crystal  space group  method  result
BiSrKF6  P3  the Bethe-Salpeter equation (on r2SCAN's bands)  Bethe-Salpeter binding energy Eb of the first singlet exciton 1.887 eV; splitting between the lowest singlet and the lowest bright exciton 0.000 meV; total oscillator strength f_tot of the first bright exciton 3.02 per nm³; lowest bright exciton oscillator strength for optimally polarised light 9.1 per nm³; singlet–triplet exchange splitting of the lowest exciton 647.5 meV
Cr2Li9N7  C2  r²SCAN  crystallographic density Dx 2.55 g cm⁻³; crystal binding energy relative to isolated atoms 3.70 eV atom⁻¹
NiRb2Cl6  Fm-3m  GGA-PBE  magnetic moment per atom 0.0 μ_B/atom
MnCa2LiH6  Fm-3m  GGA-PBE  volume per atom 9 A^3/atom